Calculations on tetragonal Ca4Cu8SnGeAs6 (I-42m, #121) with PBEsol yield a formation energy of -0.51 eV per atom.
With HSE06, we obtain for trigonal RbLiHfF6 (P312, #149) an average volume per atom of 17.4 Å³ per atom.
Calculations on tetragonal CsRbH2 (P4/mmm, #123) with PBEsol yield a unit-cell edge length a of 3.631 Å, a c of 7.274 Å, a density of 3.816 g/cm3, a mean nearest-neighbour distance of 3.128 Å, a shortest Cs–neighbor distance in the first coordination shell of 3.185 Å and a maximum first-shell Cs–neighbour separation r_max of 3.185 Å.
Calculations on AlGa (R-3m) (-1.5% biaxial strain in the (0001) plane, other dimensions held) with PBEsol (remark: without LO-TO splitting) yield a top zone-centre optical mode of 272 cm^-1.
Calculations on trigonal La2Cu6In (P-3m1, #164) with SCAN yield a calculated band-gap energy of 0.00 eV.
Calculations on trigonal TiNb3CN3 (P3m1, #156) with PBEsol yield a formation energy of -1.19 eV per atom.
Calculations on Lu5N3O3 (Pmm2) with SevenNet-l3i5 (machine-learned potential) yield a formation energy of -2.36 eV per atom.
Calculations on orthorhombic C2Cl4N3P (Cmcm, #63) (pressure: 1 GPa) with DD-RSH-CAM yield a calculated direct band gap of 7.000 eV.
Calculations on trigonal Cd5ZnS3Se3 (P3m1, #156) (-1.5% (10-10) biaxial strain) with HSE06@PBE yield a calculated band-gap energy of 1.52 eV.
With LDA, we obtain for tetragonal SrTi2HfO6 (P4/mmm, #123) a calculated band-gap energy of 0.00 eV.
With r2SCAN+D3(BJ), we obtain for orthorhombic Nb4Mo2Si3Ge (Amm2, #38) an average volume per atom of 15.3 Å³ per atom.
With r²SCAN, we obtain for SrCuO2 (P4/mmm) (on the lattice of SrAgO2) an elastic constant C13 of 13.18 GPa, an elastic constant C33 of 138.1 GPa, an elastic constant C44 of 35.39 GPa, a Poisson's ratio from the Hill-averaged bulk and shear moduli of 0.217, a polycrystalline longitudinal sound velocity of 4.886 km s⁻¹ and a transverse elastic wave velocity in the polycrystal of 2.936 km s⁻¹.
Calculations on NbIr3Ga2 (P4/mmm) (at 5 GPa) with PBEsol yield an average volume per atom of 14.1 Å³ per atom.
With r²SCAN, we obtain for tetragonal Mn4Pd3Ni (I4/mmm, #139) a calculated band-gap energy of 0.00 eV.
Calculations on rhombohedral Ca2FePtO6 (R-3, #148) with SevenNet-0 (machine-learned potential) yield an average volume per atom of 11.9 Å³ per atom.
Calculations on orthorhombic La2YMn4Sn4 (Immm, #71) (pressure: 2 GPa) with r²SCAN (remark: not the ground state) yield a unit-cell edge length a of 4.664 Å, a cell parameter along the b axis of 7.267 Å, a c of 15.22 Å, a density of 6.833 g/cm3, a mean nearest-neighbour distance of 2.880 Å and a shortest Y–neighbor distance in the first coordination shell of 3.169 Å.
With PBEsol, we obtain for rhombohedral Pt3Mn4 (R3, #146) (pressure: 10 GPa) (remark: not the ground state; doubtful: the cells may be in different spin or electronic states, so their differences needn't come from the stated change) a DOS near EF (about ±0.2 eV) of 1.239 states/eV per atom, a spin polarization ratio near the Fermi energy of 4.48 % and a largest single-site spin moment (m_max) of 1.887 μB.
Calculations on cubic LiZrCoSi (F-43m, #216) with LDA (VWN) (remark: doubtful) yield an orientationally averaged effective hole mass (harmonic average) of 1.254 m₀.
With r²SCAN, we obtain for rhombohedral PdAu2Zn2 (R-3m, #166) a DOS near EF (about ±0.2 eV) of 0.221 states/eV per atom.
Calculations on AlGa5N5As (P3m1) with LDA yield a DOS near EF (about ±0.4 eV) of 0.100 states/eV per atom.
With GLLB-SC, we obtain for BaZnO2 (P3121) (-1% uniaxial strain along [0001]) a calculated direct band gap of 4.837 eV.
Calculations on tetragonal Zn2GeTiP4 (I-4, #82) with SevenNet-0 (machine-learned potential) (remark: without LO-TO splitting) yield a top zone-centre optical mode of 387 cm^-1.
With PBEsol, we obtain for orthorhombic LaBiAl2O6 (Imm2, #44) a conduction-band effective mass of 0.35 m₀.
With r²SCAN, we obtain for monoclinic NaScAs2O7 (C2, #5) (-1% (001) biaxial strain) a strain energy of 1.241 meV/atom and a mean biaxial stress (tension positive) of -1.327 GPa.